low-density a-InGaZnO$_4$ model with ρ = 5.24 g·cm⁻³, In atom (bonded to 5 O and 1 H; to 6 O without the defect; 1.86 Å from the defect) at interstitial H (charge -1; as H on metal; nearest metals Zn at 1.8 Å, In at 1.9 Å, In at 2.8 Å, Ga at 2.8 Å and In at 3.1 Å)
functional: LAK on r²SCAN geometries
remark: such values missed their lab check, which had only other elements; a learned potential made the glass; usually not the lowest form at this charge
quadrupole coupling C_Q of ¹¹⁵In: -271 MHz